Computed values

tantalum(IV) carbide (space group Fm-3m), vacancy-mediated silicon diffusion, on the C sublattice, in a pair with one C vacancy by PBEsol on r2SCAN geometries (remark: not checked against measurements; activation energies built on it missed their lab check) => migration barrier in all three dimensions 3.20 eV, energy of the highest solute–vacancy exchange transition state above the lowest-energy solute–vacancy pair 3.20 eV
pristine C54 TiSi2(001), C atom (bonded to 3 H and N; one of 8 alike) of intact adsorbed Hf(NMe2)4, coverage = 0.64/nm2 by PBEsol ΔSCF on r2SCAN+rVV10 geometries (remark: not checked against measurements; the thin slab distorts; the surface is metastable, as it has a lower form) => C 1s CLS (reference: C bonded to 3 H and N in gaseous Hf(NMe2)4, adsorbate-free surface WF added) -1.49 eV
rocksalt Al0.83Sc0.17N with O on 12.5% of the anion sites and compensating vacancies on 4.17% of the cation sites, no applied stress, one SQS realization with cell contents Al38Sc8N42O6 by r2SCAN+rVV10 (remark: not checked against measurements) => lattice parameter a 4.122 Å
the reaction SiH3SiH2* → SiH3* + SiH2* on Si-terminated TaSi2(10-12) by optB88-vdW//rev-vdW-DF2 (remark: not checked against measurements) => Δ_rE for separately adsorbed species -0.48 eV
single ruthenium atom on the (100) face of nickel by transition-state theory on r2SCAN+rVV10 with RPBE's prefactor (remark: this method missed its lab check on barriers; the prefactor is assumed, and may be tenfold off) => surface exchange rate per path for the adatom at 25 °C 1.1e-07 s⁻¹, surface exchange rate per path for the adatom at 100 °C 0.00086 s⁻¹, surface exchange rate per path for the adatom at 250 °C 24 s⁻¹, surface exchange rate per path for the adatom at 400 °C 7200 s⁻¹
OH-terminated amorphous Al2O3 (7.2 OH nm⁻²), reaction [C6H5N]H* + Hf(NMe2)4 → [C6H5N]Hf(NMe2)3* + HNMe2 (Hf(NMe2)4 = tetrakis(dimethylamido)hafnium) at a full inhibitor layer of aniline (bound by aniline + OH* → C6H6N* + H2O; 4.5 per nm²), lateral cell area 1.11 nm², under 10 Pa of gas by transition-state theory on optB88-vdW//r2SCAN+rVV10 (remark: not checked against measurements; from a constrained structure, not a true saddle; one patch of a glass that a learned potential made; the final products' energy is unknown; the slab has a lower form; with estimated vibrations) => log10 of the net rate per site in s⁻¹ at 150 °C, for this reaction in the absence of competing ones -57.3, log10 of the net rate per site in s⁻¹ at 250 °C, for this reaction in the absence of competing ones -47.4, log10 of the net rate per site in s⁻¹ at 350 °C, for this reaction in the absence of competing ones -40.7
P2(ads) → 2 P(ads) on mixed-terminated (Al/Co) CoAl(110) by rev-vdW-DF2 (remark: the saddle has no imaginary mode on a rigid slab) => d(P–P) at the saddle point for the bond being cleaved 3.39 Å, net adsorbate charge at the transition state from Bader analysis -1.33 e, ΔE_ZPE‡ for the forward reaction -0.01 eV
amorphous Al2O3 between W(110) electrodes with 6.2 more O per nm², Al atom (bonded to 5 O at 1.82 to 2.02 Å; 4.6 Å into the amorphous Al2O3 from the electrode's outer plane) in a stack by PBEsol ΔSCF on r2SCAN geometries (remark: atoms' shifts narrowly missed their lab check; one small model of the interface; the stack has a lower, rebuilt form; the oxide's binding energies are probably too high) => Al 2p BE (vs. E_F, calibrated to one measured line) 75.90 eV
polar orthorhombic (Pca21) Hf0.25Zr0.75O2 with Sr on 3.12% of the cation sites and compensating vacancies on 1.56% of the O sites, fully relaxed (zero stress), one Zr24Hf7SrO63 SQS realization, single ferroelectric domain, Voigt axes 1 ∥ long lattice vector and 3 ∥ P counted from fluorite by r2SCAN (remark: not checked against measurements) => C44 84 GPa, C55 77 GPa, C66 111 GPa
OSG network (SiCOH) of composition Si27C18O45H54 with 1.5 silicon atoms per CH3 group, reaction Si-CH3 + HCl → Si-Cl + CH4 of one molecule with one Si-CH3 bond, average of 3 typical bonds by PBE0-D3(BJ) on r2SCAN+rVV10 geometries (remark: the same calculation in r2SCAN+rVV10 missed its lab check on reaction energies; the glass is a bond-switching model) => energy of reaction (referenced to the free gas and pristine glass, with the byproduct desorbed to the gas phase, negative when favorable) -1.02 eV
C–H activation step C5H6(a) → C5H5(a) + H(a) on the Al-terminated (110) facet of Al3Ti by rev-vdW-DF2 (remark: not checked against measurements) => Δ_rE for separately adsorbed species -0.14 eV
NH2/NH-terminated β-Si3N4(0001) (6.0 NH2 nm⁻², 6.0 NH nm⁻²), band of the symmetric N-H stretch of weakly hydrogen-bonded NH2 bonded to Si (one mode per cell) at the reacting site after the step N-H* + SiMe3Cl → N-SiMe3* + HCl, computational cell 1.5 nm² in area by r2SCAN+rVV10 (remark: not checked against measurements; the product may have lower forms) => IR intensity per cell with the field normal to the surface 1.3 km/mol
AsH3 on Si0.5Ge0.5(100) with mixed Si–Ge dimers, OH on the Si end and H on the Ge end, on alternate sides of the row, undissociated, 0.82 molecules/nm² by r2SCAN+rVV10 (remark: not checked against measurements; one random arrangement of the alloy) => ΔE_ads (negative means binding) -0.27 eV
gaseous SbH2(SH)⁻, doublet, anion of: dihydrido(sulfanyl)antimony by ωB97X-D3(BJ) => r(Sb-H) (center to ligand) 1.705 Å, d(Sb–S) 2.940 Å, H–Sb–H angle 92 °, minimum bond angle θ(H–Sb–S) 85 °, largest hydrogen–antimony–sulfur bond angle 88 °
reaction RuCl2(CO)3(g) + 2/3 SiH3CH3(g) → Ru(s) + 2/3 SiCl3CH3(g) + 3 CO(g) + H2(g) by r2SCAN+rVV10//rev-vdW-DF2 (remark: this method missed its lab check, putting depositions too far uphill) => electronic contribution to the reaction energy 0.60 eV, ΔG_rxn (200 °C, each gas at 1 bar) -1.42 eV, ΔG_rxn (300 °C, each gas at 1 bar) -1.80 eV, ΔG_rxn (400 °C, each gas at 1 bar) -2.18 eV
gaseous TaCl4(OH), name: tetrachloro(hydroxo)tantalum by ωB97X-D3(BJ) => net Hirshfeld charge on the Ta atom 0.68 e, min. signed Hirshfeld charge on one Cl atom -0.20 e, highest Hirshfeld charge on any Cl atom -0.12 e, Hirshfeld charge on the hydroxyl group -0.09 e
HCN surface species on an Al3Ta(110) slab with aluminum termination by detailed balance with unit sticking on optB88-vdW//rev-vdW-DF2 (remark: the same calculation in rev-vdW-DF2 missed its lab check on binding energies) => lg(k_des/s⁻¹) at T = 200 °C 3.5, lg(k_des/s⁻¹) at T = 300 °C 5.9, lg(k_des/s⁻¹) at T = 400 °C 7.6
4H-SiC(0001) covered with hydrogen except at the reacting site, loss peak (mostly the Si-H stretch of SiH bonded to three C) in the infrared difference spectrum (after less before, reacting groups only, field normal to the surface, 20 cm-1 line width) of the step Cl* + H* → HCl(g) (at two neighbouring top atoms (Si-Cl and Si-H)), computational cell 1.0 nm² in area by r2SCAN+rVV10 (remark: the product may have lower forms) => harmonic wavenumber 2193 cm⁻¹
an O vacancy near the interface of amorphous Al2O3 on amorphous InGaZnO4, 1.4 Å into the amorphous Al2O3 from interface 2, total charge 0, reaction: the O vacancy + H2 → 2 H on its cations by HSE06 + transition-state theory with a kT/h prefactor (remark: one path at one site in one model; not checked against measurements) => log10(k_forward [s⁻¹]), ZPE included, at 125 °C -3.4, log10(k_forward [s⁻¹]), ZPE included, at 400 °C 3.5, log10 of the ZPE-corrected reverse rate constant in s⁻¹ at 125 °C -12.0, log10 of the ZPE-corrected reverse rate constant in s⁻¹ at 400 °C -1.6
the gas-phase dissociative electron attachment e⁻ + SiMe(OH)2 → SiMe(OH) + OH⁻ by PBE0-D3(BJ)//ωB97X-D3(BJ) (remark: not checked against measurements) => 0 K thermochemical threshold energy 2.38 eV
alpha-cristobalite SiO2 (101) surface, single silanol coverage 4.9 /nm², reaction O-SiH2I* + NH3 → O-SiH2(NH2)* + HI (co-reactant's ligand exchange; following O-H* + SiH2I2 → O-SiH2I* + HI; the grafted Si is bonded to one O of the surface), slab model with a 1.63 nm² lateral cell by r2SCAN+rVV10 => ZPE(adsorbed state before reaction) − ZPE(separated reactants) 0.09 eV, ZPE(separated products) − ZPE(separated reactants) -0.06 eV
interstitial H near the interface of SiO2 on Si0.75Ge0.25(110) strained to Si, 0.1 Å into the Si0.75Ge0.25 from interface 2, bonded to 1 O at charge +1, bonded to 1 Si at charge -1 by HSE06 (remark: one site in one model) => total spin magnetic moment (q = -1) 0.00 μ_B, shortest bond length of the H atom, to Si, charge state -1 1.493 Å, q_IAO(H), charge state -1 -0.08 e
elemental rhodium (space group Fm-3m), bound vacancy–argon pair, Ar with 12 Rh in its coordination shell, energy to create the vacancy included, uptake from Ar gas by r2SCAN (remark: not checked against measurements) => energy of solution ΔE_sol (ZPE not included) 7.06 eV, dissolution energy including zero-point vibrational energy 7.10 eV
O2 molecule at an interstitial site in amorphous InGaZnO with an In:Ga:Zn ratio of 3:1:1, site beside a cavity, triplet O2 when q = 0, no metal–O bond at either end, n-type limit with E_F at the CBM, vs. O2 gas by HISS (remark: a learned potential made the glass; not checked against measurements, and a related check on crystals missed; without dispersion; one site in one model) => formation energy at charge 0 1.14 eV